DFT results

When magnesium cadmium mercury telluride (Mg2CdHgTe4) (space group Pm) is calculated with rSCAN (remark: doubtful: it includes the strain energy of another functional's geometry), the formation energy per atom is -0.6 eV per atom.
When LiSb3O4Cl2 (space group Amm2) is calculated with PBEsol+D3, the formation energy per atom is -1.5 eV per atom.
When tantalum indium selenide (TaInSe2) (space group P-6m2) is calculated with LAK, the formation energy per atom is -0.7 eV per atom.
We ran DFT (PBEsol) on CTiV (space group P-3m1) (4 + 4 superlattice) and found that its formation energy per atom is -0.6 eV per atom.